Calculated properties

When trigonal Tl3In5S4 (P3m1, #156) is calculated with DFT (PBEsol), the N(E) within ~0.4 eV of EF is 0.267 states/eV per atom, the highest Γ-point phonon frequency of the simulation cell is 211.7 cm⁻¹ and the mixing enthalpy with respect to P-3m1 In2S and P-3m1 Tl2S is -4.422 meV per atom.

When trigonal BaMgAu2V2O8 (P-3, #147) is calculated with DFT (r2SCAN), the formation energy per atom is -2.15 eV atom⁻¹.